Simulation summary

Task: estimate the PBE+D3(BJ) result for Cs2SnZnBr6 [I4/m, #87] (remark: doubtful: it includes the strain energy of another functional's geometry).
Answer: formation energy -1.44 eV per atom